HSE06 run on VZr2 [#191] finished: elastic constant C13 = 45.08 GPa, elastic constant C33 = 217.9 GPa, elastic constant C44 = 20.05 GPa, maximum local spin moment = 2.524 μB, isotropic Poisson ratio (VRH) = 0.294, polycrystalline longitudinal sound velocity = 4.531 km s⁻¹
PBEsol run on ordered Sc0.5In0.5N [#166] finished: elastic constant C13 = 100.7 GPa, elastic constant C33 = 374.2 GPa, elastic constant C44 = 103.9 GPa, isotropic Poisson ratio (VRH) = 0.244, polycrystalline longitudinal sound velocity = 7.381 km s⁻¹, aggregate shear-wave velocity V_S = 4.295 km s⁻¹
HSE06 run on MgIrZn2 [I4/mmm] finished: elastic constant C13 = 109.5 GPa, elastic constant C33 = 184.3 GPa, elastic constant C44 = 86.11 GPa, isotropic Poisson ratio (VRH) = 0.323, polycrystalline longitudinal sound velocity = 4.474 km s⁻¹, aggregate shear-wave velocity V_S = 2.286 km s⁻¹
PBEsol run on CdGa2Se2 [R-3m] finished: elastic constant C13 = 7.89 GPa, elastic constant C33 = 24.49 GPa, elastic constant C44 = 2.54 GPa, isotropic Poisson ratio (VRH) = 0.312
PBEsol run on La2PTe [#166] finished: elastic constant C13 = 54.24 GPa, elastic constant C33 = 103.2 GPa, elastic constant C44 = 56.71 GPa, isotropically averaged Drude plasma energy = 3.517 eV, intraband plasma frequency ω_p (E ∥ ab) = 3.847 eV, c-axis Drude plasma frequency = 2.741 eV
PBEsol run on W2Al [#139] finished: elastic constant C13 = 161.2 GPa, elastic constant C33 = 330.6 GPa, elastic constant C44 = 100.8 GPa, isotropic Poisson ratio (VRH) = 0.301, polycrystalline longitudinal sound velocity = 5.068 km s⁻¹, aggregate shear-wave velocity V_S = 2.704 km s⁻¹
r2SCAN run on Sc3Zr [#123] finished: elastic constant C13 = 51.80 GPa, elastic constant C33 = 81.62 GPa, elastic constant C44 = 44.15 GPa, isotropic Poisson ratio (VRH) = 0.306, polycrystalline longitudinal sound velocity = 5.017 km s⁻¹, aggregate shear-wave velocity V_S = 2.653 km s⁻¹
PBEsol run on BaIrCl6 [R-3m] finished: elastic constant C13 = 25.39 GPa, elastic constant C33 = 76.92 GPa, elastic constant C44 = 20.17 GPa, maximum local spin moment = 0.397 μB, isotropic Poisson ratio (VRH) = 0.315, polycrystalline longitudinal sound velocity = 3.018 km s⁻¹